Crystal & Space group & Case & Functional & Remark & Result \\
\hline
Sr$_{2}$Pd$_{4}$P$_{3}$ & I-4m2, no. 119 & (100) surface plane, film thickness 6.3 Å & r²SCAN & - & computed band gap 0.00 eV \\
MoB & - & film with its surfaces parallel to the (100) planes, film thickness ~8 Å & HSE06 & - & computed band gap 0.00 eV \\
AgZn$_{4}$ & I4/mmm, no. 139 & Va$_{Ag}^{0}$ defect, 25-atom host supercell, Ag-rich regime & AM05 & doubtful: it includes the strain energy of another functional's geometry & defect formation enthalpy ΔH$_{f}$ 1.43 eV \\
ordered ZrSe$_{0.25}$S$_{1.75}$ & R3m, no. 160 & - & GFN1-xTB (tight binding) & - & longitudinal acoustic velocity (polycrystalline average) 3.449 km/s; shear sound speed (polycrystalline) 1.912 km/s; Θ$_{D}$ (elastic) 217.5 K \\
ordered Ga$_{0.6}$Al$_{0.4}$P$_{0.2}$Sb$_{0.8}$ & R3m, no. 160 & (11-20) surface plane, film thickness 8.5 Å & HSE06 & - & computed direct band gap 1.680 eV \\
NbWB & Cmcm, no. 63 & - & r²SCAN & - & heat of formation -0.55 eV atom⁻¹ \\
Sc$_{5}$PtAu$_{4}$ & P4/mmm, no. 123 & (101) surface plane, film thickness 9.9 Å & PBEsol & - & work function Φ 3.71 eV \\
ScHf$_{4}$N$_{5}$ & R-3m, no. 166 & Va$_{N}^{0}$ defect (site 3 of 3), vs. pure elements, 30 atoms/cell & HSE06 & doubtful: it includes the strain energy of another functional's geometry & defect formation enthalpy ΔH$_{f}$ 3.92 eV \\
La$_{2}$AuGe & Fm-3m, no. 225 & (110) surface plane, film thickness 7.9 Å & r²SCAN & - & E$_{surf}$ 0.79 J/m² \\
Ta$_{2}$MoPd & P4/mmm, no. 123 & - & HSEsol & - & computed band gap 0.00 eV \\
VGe$_{2}$ & I4/mmm, no. 139 & - & r²SCAN & - & DOS near E$_{F}$ (about ±0.4 eV) 0.450 states/eV per atom \\
PbZnSe$_{2}$ & P6$_{3}$mc, no. 186 & Ga$_{Pb}$ defect, 1 out of 8 & LDA & - & cell spin magnetic moment 1 Bohr magnetons; largest atomic spin magnetic moment 0.404 Bohr magnetons \\
pseudobrookite-type MgTi$_{2}$O$_{5}$ & - & As$_{Mg}$ defect, 1 out of 6 & PBEsol & doubtful: the moment doesn't fit the electron count, so bands are partly filled on this k-mesh & cell spin magnetic moment 0.715 Bohr magnetons; largest atomic spin magnetic moment 0.072 Bohr magnetons \\
FeCoPt4Ni4 & P4mm & (110) surface, 5.6 Å film & r²SCAN & - & mean nearest-neighbor separation 2.524 Å; height difference between the highest and lowest nuclei in the film 3.968 Å; separation of the closest pair of atoms 2.324 Å \\
Co$_{4}$PtNi$_{3}$ & Pmma, no. 51 & - & PBEsol & - & DOS near E$_{F}$ (about ±0.4 eV) 1.139 states/eV per atom; spin polarization near E$_{F}$ -67.30 %; largest atomic spin magnetic moment 1.754 Bohr magnetons \\
Rh3NiGa2 & P4/mmm & - & rev-vdW-DF2 & - & DOS near E$_{F}$ (about ±0.4 eV) 0.814 states/eV per atom; spin polarization near E$_{F}$ -37.94 %; largest atomic spin magnetic moment 0.793 Bohr magnetons \\